First-principles data

Calculations on the A-type lanthanum oxide (0001) surface (18.1 Å film) with HSE06@PBE yield an ionization potential of 6.6 eV.

Calculations on a thin film exposing the (100) face of AlGaInAs3 (about 8 Å thick ({100} on the underlying tetragonal axes)) with HSE06@PBE yield an ionization potential of 5.4 eV.

With r2SCAN, we obtain for the rhombohedral CdLi4P2 (11-20) surface (space group R-3m, no. 166) (6.6 Å film) an ionization potential of 4.4 eV.

With HSE06+D3(BJ), we obtain for the rhombohedral Al2GaIn2P5 (11-20) surface (space group R3m, no. 160) (8.0 Å film) an ionization potential of 5.9 eV.

With r2SCAN, we obtain for a (10-10) film of MgTe (about 7 Å thick, with Se for the outermost Te) an ionization potential of 5.8 eV.

With rSCAN, we obtain for the tetragonal Ga3AsSb2 (100) surface (space group I-4m2, no. 119) (8.4 Å film) an ionization potential of 4.8 eV.

When GaP (F-43m) is measured, the ionisation energy is 6 eV (approximate). Calculations on the wurtzite gallium phosphide (11-20) surface (7.7 Å film) with HSE06@PBE yield an ionization potential of 6.0 eV.

Calculations on a two-dimensional (2D) nanosheet of orthorhombic Hg2GeO4 (space group Fddd, no. 70) (2 layers) with LDA yield an ionization potential of 7.0 eV.

Measurements on GaSe (phase not stated) find an ionisation energy of 5.4 eV. With r2SCAN, we obtain for a two-dimensional (2D) nanosheet of 2H β-gallium selenide (1 layer) an ionization potential of 6.1 eV.

With LDA, we obtain for a (001) slab of monoclinic MgSiO3 (magnesium metasilicate) (space group C2/m, no. 12) (22.2 Å film) an ionization potential of 6.4 eV.

Calculations on the tetragonal In3P2Sb (100) surface (space group I-4m2, no. 119) (4.4 Å film) with PBEsol yield an ionization potential of 4.8 eV.

With RPBE, we obtain for the (11-20) surface of CuInSSe (space group R3m) (6.0 Å film) an ionization potential of 4.6 eV.